Simulation summary

compound  system  theory  remark  result
unsupported 6-cation-layer (100) slab cleaved from ferroelectric o-ZrO2 (Pca21)  clean (2×1) slab, [001] polar axis  LDA on r2SCAN+rVV10 geometries  not checked against measurements  surface energy (mean of both faces) 1.74 J/m2; energy relative to the bulk monoclinic (P21/c) phase 505.4 meV per cation; energy of the crystal that it was cut from relative to the bulk monoclinic (P21/c) phase 40.1 meV per cation; magnitude of the difference between its faces' vacuum levels 0.00 eV
unsupported 6-cation-layer (101) slab cleaved from ferroelectric o-Hf0.5Zr0.5O2 (Pca21)  c as the polar axis, Hf and Zr alternating plane by plane, 37 Å² slab cell with 1 × (F replacing O on its negative face plus F⁻ added on its positive face)  r2SCAN+rVV10  not checked against measurements  surface energy (mean of both faces, relative to the crystal and free HF and H2O at 0 K) 1.27 J/m2; energy relative to the bulk monoclinic (P21/c) phase and free HF and H2O at 0 K 524.8 meV per cation; energy of the crystal that it was cut from relative to the bulk monoclinic (P21/c) phase 38.7 meV per cation; energy change from the bare film (per pair of charges put on the faces, taking up HF and giving off H2O, negative if favorable) -4.019 eV; vacuum level at the polarization's positive face minus that at its negative face -0.33 eV; change in ionisation energy from the bare film (from the bulk band edge, mean of both faces) 0.44 eV